Calculations on tetragonal In₂SbTe [P4/mmm] with r²SCAN yield a volume of 29 Å³/atom.